{"compound": "Zr15Ag2Hg2Sb", "space_group": "R-3m", "system": "(10-11) face", "method": "r²SCAN+rVV10", "surface energy [J/m²]": 1.97}
{"compound": "La3Ru2Zn2P", "space_group": "I4/mmm", "system": "(001) surface", "method": "PBEsol", "surface energy [J/m²]": 0.60}